{"compound": "Co4CuAg5Al4", "space_group": "P-1", "method": "DFT-r2SCAN", "remark": "doubtful: the cell and its end members may not have kept one structure", "Co₂Ag₃Al₂–Co₂Cu₃Al₂ mixing energy (C2/m endmembers as reference) [meV atom⁻¹]": 36.81}